Calculated properties

Formula	Symmetry	Method	Volume [Å³/atom]
Sc2Sb4O8BrCl	I4/mmm, No. 139	SevenNet-l3i5 (machine-learned potential)	15.5
WMoSi4	P4/nmm, No. 129	r²SCAN	13.4